First-principles data

- Sc-doped t-ZrO₂ (P42/nmc) with 6.25% cation substitution, 1.56% charge-compensating and 3.12% uncompensated O vacancies per O site, stress-free, one quasi-random Zr30Sc2O61 cell: PBEsol (remark: not checked against measurements) direction-averaged optical permittivity 6.06